First-principles data

[rev-vdW-DF2] amorphous SiO2 surface carrying 4.1 × 10¹⁴ OH/cm², band of the Si-O stretch of O bonded to Hf and Si (mixed with the Hf-O stretch of O bonded to Hf and Si; one mode per cell) at the reacting site before the step O-H* + O-HfI3* → (O)2HfI2* + HI (earlier: HfI4 binds at O-H and loses I as HI), 1.5 nm² per periodic cell (remark: one small patch, and a learned potential made the glass): avg. bond length (stretching bonds) = 1.605 Å